Ga:Hf0.5Zr0.5O2 in the antipolar Pbca phase, 12.5 cation% Ga, with compensating V_O on 3.12% of O sites (on a (111) polar-phase template at -2% epitaxial strain, in its own energetically favored orientation, one Hf14Zr14Ga4O62 quasirandom configuration) was studied in GGA-PBEsol (remark: not checked against measurements), where its computed VBM–CBM gap (counting any defect levels) equals 3.85 eV. A C atom (in C2H7Si; bonded to 3 H and Si; one of 2 alike) of reacted SiHMe3 (split into C2H7Si (on N) and CH3 (on Ga)) on bare GaN(10-10) (coverage 1.01 per nm²) was studied in r2SCAN+rVV10 (remark: other products may be lower), where its d(C–H) equals 1.09 Å, its d(C–Si) equals 1.85 Å and its Δz above the uppermost heavy atom of the adsorbate-free surface equals 2.8 Å. Within r²SCAN, a Ga atom (bonded to 4 O at 1.82 to 1.87 Å) in a-GaZnO (Ga:Zn = 1:2) (pristine structure from quench run 3) (remark: such values missed their lab check; a learned potential made the glass; the sign means little, as η is near 1) is found to have a ⁷¹Ga quadrupole coupling C_Q (eQV_zz/h) of -17.6 MHz and an asymmetry parameter of the nuclear quadrupole interaction of 0.97. Within PBEsol on HSE06 geometries, a defect pair of C on the O site and Mg on the Hf site (C_O–Mg_Hf) in monoclinic HfO2 (charge +1, spin 1/2, on the O site with 3 Hf at a mean 2.08 Å, about C1 symmetry, nucleus: Hf with 6 O at 2.03 to 2.23 Å and 1 C at 2.40 Å, 2.4 Å from the atom with the most spin) (remark: the isotropic part lacks core polarization) is found to have an isotropic hyperfine coupling constant of ¹⁷⁷Hf of 70.1 MHz and a ¹⁷⁷Hf dipolar HFC A_dip (A∥ = A_iso + 2A_dip) of 6.00 MHz. Within RPBE, a defect pair of C at an interstitial site and a Sc vacancy (C_i–V_Sc) in cubic ScAl2 (No. 227) (in a hole beside the vacant site) (remark: not checked against measurements) is found to have a formation energy relative to that of another arrangement of the same pair of -0.01 eV, an E_f − E_f,min for C sites, Al-rich limit bounded by zero native defect formation energy of 0.92 eV, an E_f − E_f,min for C sites, Sc-rich limit bounded by zero native defect formation energy of 2.77 eV and a relative formation energy of C (most stable site = 0) at chemical potentials midway between the two limits of 1.84 eV. Within r2SCAN+rVV10, a single Ir atom adsorbed on Ag(100) (remark: this method missed its lab check on metal adatoms; functionals disagree on its spin) is found to have a ΔE_ads from the free atom (negative = exothermic) of -3.915 eV. Within PBE0-D3(BJ)/SMD//B3LYP-D4, Si(OH)3–CH3 + F⁻(aq) (Si–C cleavage, low-k OSG cluster model) (no extra explicit H2O, [etchant] = 1 M, associative mechanism) (remark: this method missed its lab check; the change with temperature is unreliable; B3LYP-D4 and ωB97M-V disagree, so the saddle may be misplaced; with so few waters the barrier may be far off) is found to have a decadic logarithm of the Eyring–Polanyi rate per bond in s⁻¹ at 80 °C with etchant at 1 mol dm⁻³ of -4.5. Within r²SCAN, Pca2₁ ZrO2 with 6.25% Y on cation sites and 3.12% Cl on anion sites (0 GPa, Zr30Y2O62Cl2 quasirandom supercell, single configuration) (remark: not checked against measurements) is found to have an a-axis length of 5.330 Å, a lattice constant b of 5.125 Å and a c-axis length of 5.140 Å. Within r²SCAN, a Ga atom (bonded to 4 O; 3.78 Å from the defect) at an O vacancy holding two H (charge 0; as two H on metals; the missing O was bonded to 2 Ga and 1 Zn; nearest metals Ga at 1.8 Å, Ga at 2.1 Å, Zn at 2.1 Å, Ga at 3.5 Å and Zn at 3.7 Å) in a-GaZnO (Ga:Zn = 1:1) (remark: not checked against measurements; a learned potential made the glass; with the core hole its sign may differ) is found to have an initial-state ΔBE(Ga 1s) vs. the Ga mean in the defect-free film of -0.04 eV and an initial-state ΔBE(Ga 1s) vs. the same atom without the defect of 0.09 eV. Within HSE, a Ga vacancy near the Al2O3/In0.5Ga0.5As(110) interface (d = 1.0 Å from interface 1 on the In0.5Ga0.5As side, upper In0.5Ga0.5As (110) face contacting Al2O3, 3×As + 1×O coordination) (remark: one site in one model; one charge is only metastable; the defect moves or rebonds away from this site; includes a wider rearrangement of the stack; not converged with the cell's size; this method missed its lab check; includes rebonding) is found to have a ΔQ between the relaxed geometries of charge states +1 and 0 of 38.3 amu^½ Å. the reaction Al(acac)Cl* → AlCl* + acac* on Al-terminated NiAl(100) (acac: acetylacetonate) was studied in harmonic transition-state theory on RPBE//rev-vdW-DF2 (remark: the saddle has no imaginary mode on a rigid slab), where its log10(kf/s⁻¹) at 200 °C equals 5.2, its log10(kf/s⁻¹) at 300 °C equals 6.7, its log10(kf/s⁻¹) at 400 °C equals 7.8 and its log10 of the reverse reaction rate per site in s⁻¹ at unit coverages and 300 °C equals 5.1. Within r²SCAN, an O atom (bonded to 2 In and 2 Zn at 1.92 to 2.24 Å) in a-InZnO (In:Zn = 1:2) (pristine structure from quench run 4) (remark: such values missed their lab check; a learned potential made the glass) is found to have a ¹⁷O quadrupolar coupling constant C_Q of -1.97 MHz and an asymmetry parameter of the nuclear quadrupole interaction of 0.68. Within B2GP-PLYP-D3(BJ)//ωB97X-D3(BJ), gaseous Co(EtCp)F⁺ (triplet, cation of: (ethylcyclopentadienyl)fluorocobalt) (remark: a ground state's spin is unsure) is found to have a ΔE(triplet → singlet) excluding zero-point energy of 0.56 eV and a quintet–triplet electronic energy gap (EQ − ET) of 0.28 eV. Within HSE, a defect pair of Al on the Zn site and P on the Te site (Al_Zn–P_Te) in ZnTe (most stable geometry for each charge state) (remark: not checked against measurements) is found to have a hydrostatic strain-induced shift in formation energy for charge state q = 0 at ΔV/V = -1.5% of -87 meV, a hydrostatic strain-induced shift in formation energy for charge state q = 0 at ΔV/V = +1.5% of 84 meV, a ΔEf at -2% biaxial strain in the (001) plane, lowest-energy defect orientation, q = 0 of -106 meV, a ΔEf at +2% biaxial strain in the (001) plane, lowest-energy defect orientation, q = 0 of 105 meV, a ΔE_form (-1% strain, uniaxial stress ∥ [110], q = 0, most stable orientation) of -28 meV and a ΔE_form (+1% strain, uniaxial stress ∥ [110], q = 0, most stable orientation) of 24 meV. Within rev-vdW-DF2//r2SCAN+rVV10, the reaction 1/2 Cl2(g) → Cl(surface) on initially bare Si0.5Ge0.5(100)-p(2×2) with buckled dimers after adsorption of 8.2 Cl per nm² (cell area 1.23 nm²) (remark: r2SCAN+rVV10 missed its lab check on metals; a rebuilt layer, which a real surface needn't reach; one random arrangement of the alloy) is found to have a mean energy of reaction for building up this coverage from zero of -2.12 eV and a mean energy of reaction for raising the coverage from 6.5 per nm² to this value of -1.61 eV. Within LDA, wurtzite AlN with Ca on 25% of the cation sites and Sn on 25% of the cation sites (stress-free, one quasi-random Al24Ca12Sn12N48 cell) (remark: the gap is narrow, which makes responses unsure) is found to have an ε⊥(0) relative to c at fixed strain of 10.81 and a static dielectric constant along c at fixed strain of 12.79. An In atom (bonded to 5 O; to 6 O without the defect; 2.20 Å from the defect) at an O vacancy holding one H (charge -1; as H on metal; the missing O was bonded to 2 In, 1 Ga and 1 Zn; nearest metals In at 1.8 Å, In at 2.2 Å, Ga at 2.4 Å, Zn at 2.8 Å and Zn at 3.4 Å) in non-crystalline In–Ga–Zn oxide with [In]:[Ga]:[Zn] = 2:1:3 was studied in r²SCAN (remark: such values missed their lab check, which had only other elements; a learned potential made the glass; it may ionize in a larger cell; metals trap two of the electrons, and in HSE06 such forms are almost never as stable as charge +1; includes a lasting rearrangement of the glass), where its quadrupole coupling constant C_Q of ¹¹⁵In equals 232 MHz and its asymmetry parameter of the nuclear quadrupole interaction equals 0.80. the aqueous cleavage of the Si-H bond of Si-H at a corner of a ten-atom cage cut from silicon and capped with H, as on a (111) face (a cluster model of silicon) by HF2⁻ with NH4⁺ (3 additional explicit water molecules, 1 M preassociated etchant, direct pathway without adduct formation) was studied in ωB97M-V/C-PCM//B3LYP-D4 (remark: this method missed its lab check; the change with temperature is unreliable), where its log10 of the Eyring rate constant per bond (s⁻¹) at 80 °C and 1 M preassociated etchant equals -8.3. A Zn atom (bonded to 4 O; 2.89 Å from the defect) at an O vacancy (charge 0; the missing O was bonded to 3 In and 1 Zn; nearest metals In at 2.0 Å, In at 2.1 Å, Zn at 2.5 Å, In at 2.7 Å and Zn at 2.9 Å) in amorphous In-Ga-Zn oxide (In:Ga:Zn = 3:1:1) was studied in HSE06 on r2SCAN geometries (remark: such values missed their lab check; a learned potential made the glass; it may ionize in a larger cell; the sign means little, as η is near 1), where its ⁶⁷Zn quadrupole coupling constant (C_Q) equals 21.1 MHz. A defect pair of Al on the Mg site and a Mg vacancy (Al_Mg–V_Mg) in MgO (charge +1, spin 1, about C2v symmetry, nucleus: O with 5 Mg at 2.14 to 2.23 Å, with the most spin, mean of 2 alike) was studied in HSE, where its spin-up minus spin-down p occupation in the atom's PAW sphere equals 0.635 electrons. Within HSE, B on N's site in BN (F-43m) (net spin 1 μB at charge -1 and 0 μB at charge -2) (remark: such energies were too low in their lab check) is found to have an Eem for electron capture at q = -1 (vertical, if radiative) of 1.17 eV, a vertical defect-to-conduction-band transition energy, initial charge -2 of 2.70 eV, a vertical PL energy, valence band hole captured by the defect at q = -2 of 3.09 eV and a vertical hole photoionization energy of the defect in charge state -1 of 4.62 eV. Within r2SCAN-D4//ωB97X-D3(BJ), the gas-phase protolysis Pt(MeCp)(CH3)2F + HF → Pt(MeCp)(CH3)F2 + CH4 (remark: the same calculation in ωB97M-V missed its lab check on transition metals' reaction enthalpies) is found to have a ΔHr(T = 298 K) of 5.1 kJ mol⁻¹. nickel thermal ALD on Ni(111), precursor Ni(CO)4, second reactant O2, third reactant NH3 (doses: 10 Pa for 2 s then 100 Pa for 10 s then 100 Pa for 10 s, with 5 s purges) was studied in a mean-field microkinetic model on optB88-vdW//rev-vdW-DF2 (worse than guessing on published processes) (remark: this model missed its lab check; the model has no sink for the precursor's carbon, so any that stays limits growth; saturation is unsure, as dense layers rebuild the surface), where its ALD window start temperature (temperature scan 50 to 400 °C) equals 50 °C. interstitial H in non-crystalline In-Sn oxide of metal ratio In:Sn = 1:1 was studied in HSE (remark: a learned potential made the glass; not checked against measurements; some of its traps are shallow in r2SCAN, and may ionise in a larger cell), where its site-to-site spread (1σ) in the energy of an OH group next to two trapped electrons, referenced to the hydride, for charge state -1 equals 0.56 eV.